According to r2SCAN+rVV10, a single Nb adatom on monolayer 1T-HfS2 (remark: this method missed its lab check on barriers; may depend on the cell and k-mesh) has an adatom migration barrier for hopping in the most favourable direction of 1.299 eV.
At the GGA-PBEsol level, an isolated Hf adatom on W(110) (remark: the same calculation in r2SCAN+rVV10 missed its lab check on barriers) shows an adatom migration barrier for hopping in the most favourable direction of 0.529 eV.
At the RPBE level, a single N adatom on Rh(111) (remark: the same calculation in r2SCAN+rVV10 missed its lab check on barriers) shows an adatom migration barrier for hopping in the most favourable direction of 0.674 eV.
According to RPBE, an isolated S adatom on Mo(100) (remark: the same calculation in r2SCAN+rVV10 missed its lab check on barriers) has an adatom migration barrier for hopping in the most favourable direction of 0.830 eV.
According to RPBE, an isolated F adatom on Pt(111) (remark: the same calculation in r2SCAN+rVV10 missed its lab check on barriers; the program warned about an electronic state) has an adatom migration barrier for hopping in the most favourable direction of 0.250 eV.
At the RPBE level, a lone W adatom on two epitaxial Nb monolayers strained to the in-plane lattice of the underlying Ta(110) (remark: not checked against measurements; the added element's arrangement is assumed) shows an adatom migration barrier for hopping in the most favourable direction of 0.488 eV.
At the r2SCAN+rVV10 level, a single Ir adatom on single-layer WS2 with its in-plane lattice constant expanded by 3% in both directions (remark: this method missed its lab check on barriers) shows an adatom migration barrier for hopping in the most favourable direction of 1.180 eV.
According to RPBE, a Ru adatom on I-covered Ru(0001) (θ = 0.25 ML) (remark: not checked against measurements; functionals disagree on its spin; the added element's arrangement is assumed) has an adatom migration barrier for hopping in the most favourable direction of 0.437 eV.